NbV5C3 (#12), (10-1) surface plane
functional: r²SCAN
WF: 3.34 eV

La3CAs (#62), (101) surface plane
functional: r²SCAN
WF: 2.77 eV

Mn3Ga7 (C2/m), (001) surface
functional: r²SCAN
WF: 4.25 eV

AgCu3O4 (Pmmm), (301) surface
functional: r²SCAN
WF: 5.02 eV

Y2Ge5 (#59), (112) surface plane
functional: r²SCAN
WF: 3.83 eV

CaCo2Pt2 (#139), (112) surface plane
functional: r²SCAN
WF: 4.18 eV

Sc4MgCu3 (Im-3m), (211) surface
functional: r²SCAN
WF: 3.37 eV

InTi3N2 (P63/mmc), (10-10) surface
functional: r²SCAN
WF: 3.56 eV

TiWFe4Al2 (P4/mmm), (103) surface, no spin
functional: r²SCAN
WF: 3.87 eV

MnTa3O6 (#71), (101) surface plane
functional: r²SCAN
WF: 3.34 eV

Zr15Ag2Hg2Sb (#84), (211) surface plane
functional: r²SCAN+rVV10
WF: 3.61 eV

Hf6(CN2)C2N3 (#164), (01-14) surface plane
functional: r²SCAN
WF: 2.41 eV